DFT results

ScAlN2 [R-3m], (10-10) surface, 4.4 Å film; PET-MAD-S 1.6 (machine-learned potential); E$_{surf}$: 3.0 J/m2
In$_3$NPAs [P3m1], (11-20) slab, 7.9 Å thin film; LDA (remark: doubtful: it includes the strain energy of another functional's geometry); E$_{surf}$: 0.5 J/m2
Ga2AlP3 [P3m1], (11-20) surface, 5.8 Å film; PET-MAD-S 1.6 (machine-learned potential); E$_{surf}$: 1.0 J/m2
InAlNSb [R3m], (11-20) slab, 5.8 Å thin film; PET-MAD-S 1.6 (machine-learned potential); E$_{surf}$: 0.5 J/m2
AlSc2N3 [Immm], (001) surface, 13.9 Å film; PBE; E$_{surf}$: 2.6 J/m2
In$_3$P$_2$Sb [I-4m2], (100) slab, 8.6 Å thin film; MACE-MPA-0 (machine-learned potential); E$_{surf}$: 0.5 J/m2
δ′-NbN [P63/mmc], (10-10) surface, 7.7 Å film; PET-OMat-S (machine-learned potential); E$_{surf}$: 1.7 J/m2
ordered ZnSe$_{0.2}$Te$_{0.8}$ [R3m], (11-20) slab, 8.5 Å thin film; r2SCAN; E$_{surf}$: 0.3 J/m2
ordered Sn$_{0.5}$Si$_{0.5}$O$_2$ [C222$_1$], (110) slab, 15.3 Å thin film; PBEsol; E$_{surf}$: 0.5 J/m2
HfNb2CN2 [P-3m1], (10-10) surface, 5.5 Å film; vdW-DF-C09 (remark: doubtful: it includes the strain energy of another functional's geometry); E$_{surf}$: 3.0 J/m2
ordered NiGe$_{0.5}$Si$_{0.5}$ [Pmc2$_1$], (010) slab, 11.5 Å thin film; PBE; E$_{surf}$: 1.9 J/m2
CoNiCuAl$_3$ [Amm2], (010) slab, 6.1 Å thin film; PBEsol; E$_{surf}$: 1.7 J/m2
RbCl [Pm-3m], (110) surface, 11.0 Å film; LAK (remark: doubtful: it includes the strain energy of another functional's geometry); E$_{surf}$: 0.3 J/m2
ordered Sn$_{0.5}$Ge$_{0.5}$O$_2$ [P-42$_1$m], (100) slab, 6.9 Å thin film; SevenNet-l3i5 (machine-learned potential); E$_{surf}$: 0.9 J/m2
InGa$_2$AlAs$_4$ [R3m], (11-20) slab, 8.3 Å thin film; AM05 (remark: doubtful: it includes the strain energy of another functional's geometry); E$_{surf}$: 0.6 J/m2
tetragonal scheelite BiVO4 [I41/a], (001) surface, 5.8 Å film; PBE+U (remark: doubtful: it includes the strain energy of another functional's geometry); E$_{surf}$: 0.3 J/m2
Sc$_2$InN$_3$ [Immm], (001) slab, 14.4 Å thin film; MACE-MPA-0 (machine-learned potential); E$_{surf}$: 2.6 J/m2
PtAu [P-6m2], (11-20) surface, 12.5 Å film; PBE (remark: doubtful: it includes the strain energy of another functional's geometry); E$_{surf}$: 1.2 J/m2
Ta$_3$MoCo$_2$ [Fmm2], (110) slab, 6.4 Å thin film; PBEsol; E$_{surf}$: 3.2 J/m2
indium [I4/mmm], (110) slab, 14.6 Å thin film; LDA; E$_{surf}$: 0.5 J/m2; vs experiment: In (I4/mmm): mean surface energy = 0.63 J/m² (generally measured just below the melting point)
body-centered cubic niobium, (110) slab, 11.7 Å thin film; r2SCAN (remark: doubtful: it includes the strain energy of another functional's geometry); E$_{surf}$: 2.2 J/m2; vs experiment: Nb (Im-3m): mean surface energy = 2.1 J/m² (high temperature, printed temperature unit doubtful)
Ga$_2$AlSbAs$_2$ [P3m1], (11-20) slab, 6.2 Å thin film; SevenNet-0 (machine-learned potential); E$_{surf}$: 0.5 J/m2
PdAuAl$_4$ [R-3m], (11-20) slab, 8.5 Å thin film; PET-OMAD-S (machine-learned potential); E$_{surf}$: 1.3 J/m2
CoNi$_2$Cu [P4mm], (110) slab, 7.1 Å thin film; PBE; E$_{surf}$: 2.1 J/m2
RuPt [Pmn2$_1$], (100) slab, 6.8 Å thin film; PET-OMat-S (machine-learned potential); E$_{surf}$: 2.5 J/m2
InGa$_2$ScN$_4$ [P3m1], (11-20) slab, 8.4 Å thin film; PBEsol; E$_{surf}$: 1.4 J/m2
ordered CdS$_{0.5}$Se$_{0.5}$ [P6$_3$mc], (10-10) slab, 11.0 Å thin film; PBEsol; E$_{surf}$: 0.4 J/m2
TaAl [P-6m2], (11-20) slab, 7.3 Å thin film; WC (remark: doubtful: it includes the strain energy of another functional's geometry); E$_{surf}$: 2.3 J/m2
bronze-phase titanium dioxide, (100) slab, 11.7 Å thin film; PBE; E$_{surf}$: 0.7 J/m2; vs experiment: TiO2 (rutile, P42/mnm): mean surface energy = 2.2 J/m² (surface enthalpy)
ScInN2 [R-3m], (10-10) surface, 4.7 Å film; PBEsol; E$_{surf}$: 2.5 J/m2
B2 IrAl [Pm-3m], (110) slab, 16.9 Å thin film; SevenNet-0 (machine-learned potential); E$_{surf}$: 1.7 J/m2
delafossite PdCoO2 [R-3m], (11-20) surface, 7.0 Å film; PBE (remark: doubtful: it includes the strain energy of another functional's geometry); E$_{surf}$: 1.4 J/m2